We ran r2SCAN+rVV10 on acetic acid adsorbed on bare C54 TiSi2(001) surface (1.57 nm² cell) (remark: not checked against measurements; includes a rearrangement of the surface; the slab has a lower form) and found that its molecular adsorption energy (negative if bound) is -2.24 eV.
When HCHO* → HCO* + H* on Mo(110) is calculated with r2SCAN+rVV10//rev-vdW-DF2 (remark: the same calculation in rev-vdW-DF2 missed its lab check), the activation barrier from the adsorbed reactant is 0.43 eV and the energy of the transition state relative to the gas-phase reactant is -2.25 eV.
We ran transition-state theory on HSE06-D3(BJ)//r2SCAN+rVV10 on the reaction CH3* + H* → CH4(g) (recombinative desorption) at two bonded surface atoms (Ge-CH3 and Sn-H) on otherwise H-covered Ge(110) (1.36 nm² cell) (remark: r2SCAN+rVV10 missed its lab check on barriers; a higher saddle may lie on the way; the surface rearranged as it relaxed) and found that its log10 of the rate constant of crossing the barrier in s⁻¹ (300 °C) is -5.5, its log10 of the rate constant of crossing the barrier in s⁻¹ (400 °C) is -2.6 and its log10 of the rate constant of crossing the barrier in s⁻¹ (500 °C) is -0.5.
We ran PBEsol + Boltzmann transport with a constant mean free path on FeScB4 (Pbam) (r2SCAN structure, axes c < a < b) (remark: the same calculation in r2SCAN missed its lab check; a component's sign depends on the scattering that is assumed) and found that its ordinary weak-field Hall coefficient at 295 K (negative if electron-like) (field along a) is -3.87 ×10⁻¹⁰ m³/C, its ordinary weak-field Hall coefficient at 295 K (negative if electron-like) (field along b) is -1.29 ×10⁻¹⁰ m³/C, its ordinary weak-field Hall coefficient at 295 K (negative if electron-like) (field along c) is -4.86 ×10⁻¹⁰ m³/C and its ordinary weak-field Hall coefficient at 295 K (negative if electron-like) (averaged over directions) is -3.34 ×10⁻¹⁰ m³/C.
When H3O⁺-promoted acid hydrolysis of the Si–N bond at the Si(OH)2-NH unit of the silicon nitride model ring Si(OH)2NH(SiH2NH)2 in water (3 further explicit waters, etchant at 1 mol/L, associative path) is calculated with r2SCAN-D4/SMD//B3LYP-D4 (remark: this method missed its lab check; in ωB97M-V/SMD it lies below a neighboring minimum, so is no barrier from that side), the Gibbs energy of the second transition state relative to the separated reactants (2 H transfers, 25 °C) is 25.9 kJ/mol and the Gibbs energy of the third transition state relative to the separated reactants (Si-N breaks, 25 °C) is 37.0 kJ/mol.
We ran LAK on r2SCAN geometries on a Zn atom (bonded to 5 O at 1.93 to 2.25 Å) in a-InGaZnO4 (defect-free, quenched sample 5) (remark: such values missed their lab check; a learned potential made the glass) and found that its quadrupole coupling C_Q of ⁶⁷Zn is -13.4 MHz.
We ran HSE on Cl on O's site in amorphous In-Ga-Zn oxide (In:Ga:Zn = 3:2:1) (at an O site originally bonded to Ga at 1.82 Å, Zn at 1.88 Å, In at 2.14 Å, Fermi level at the conduction band minimum, against ½Cl2 and ½O2) (remark: a learned potential made the glass; not checked against measurements; one site in one model) and found that its formation energy (charge +1) is 2.09 eV and its formation energy (charge -1) is 4.06 eV.
When an O vacancy (charge +1; the missing O was bonded to 2 In and 2 Ga; nearest metals Ga at 1.8 Å, In at 2.5 Å, Ga at 2.6 Å, In at 2.8 Å and Ga at 3.4 Å) in amorphous indium gallium oxide with an atomic In:Ga ratio of 2:1 is calculated with HSE (remark: not checked against measurements; a learned potential made the glass; it may ionize in a larger cell), the energy relative to the mean of the two neighbouring charge states (positive if this form is never stable) is 1.46 eV.